Computed values

| Crystal | Space group | Method | Hole self-trapping energy [eV] | Depth of the hole polaron level [eV] |
|---|---|---|---|---|
| PbMgZrF8 | C2/c | r2SCAN | 1.77 | 4.43 |
| double perovskite caesium sodium bismuth chloride | - | r2SCAN+rVV10 | 0.63 | 1.46 |
| Ra2P2O7 | Pnma | r2SCAN | 0.95 | 2.37 |
| Rb2LiLuCl6 | I4/m | r2SCAN+rVV10 | 0.90 | 2.80 |
| P2O5 | Fdd2 | r2SCAN | 1.31 | 2.98 |
| caesium hexafluoronickelate(IV) | Fm-3m | r2SCAN | 0.71 | 1.59 |
| Y3O4I | Cmcm | r2SCAN | 0.47 | 1.28 |
| PON | Cc | r2SCAN | 0.54 | 1.70 |
| K5Na(IO3)6 | P3 | r2SCAN | 0.15 | 1.65 |
| K2TiTeO6 | R3 | r2SCAN | 1.02 | 2.59 |